Computed values

WC-type ZrTe(10-10)/hexagonal Ti(10-11) junction, lattice match 4 by r2SCAN+rVV10 => work of separation 2.50 J/m², d_min (film–substrate) 2.77 Å, Φ(ZrTe) − Φ(Ti) 0.611 eV